DFT results

Within LDA, MgZn5O6 [P31m] is found to have a directionally averaged hole effective mass (harmonic mean) of 0.615 m_0.

TiCo4Ga [F-43m] (in the unit cell of LuCo4Ga) was studied in PBEsol (remark: doubtful), where its frequency of the lowest Γ-point optical mode (negative values denote imaginary frequencies) equals 78.79 cm-1.